DFT results

Calculations on Al_Fe (12-fold site) in Fe2Ge (P-62m) (1 of 18 replaced) with r2SCAN+rVV10 (remark: doubtful: it includes the strain energy of another functional's geometry) yield a substitution energy of 0.8 eV.